formula & space group & functional & result \\
\hline
orthorhombic LiSr₃As₂H & Pnma & r2SCAN & 11 component of the elastic stiffness tensor in Voigt notation 92.5 GPa; 12 component of the elastic stiffness tensor in Voigt notation 21.9 GPa; 13 component of the elastic stiffness tensor in Voigt notation 20.2 GPa; 22 component of the elastic stiffness tensor in Voigt notation 91.6 GPa; 23 component of the elastic stiffness tensor in Voigt notation 22.4 GPa; 33 component of the elastic stiffness tensor in Voigt notation 66.8 GPa \\
orthorhombic Cr-Ni-Rh-Pt compound CrNiRhPt & Pmmm & r2SCAN & modulus of rigidity 116 GPa; elastic modulus 295 GPa; lateral contraction ratio ν 0.27; theoretical density 12.8 g/cc; bulk modulus of elasticity 212 GPa; universal elastic anisotropy index 0.38 \\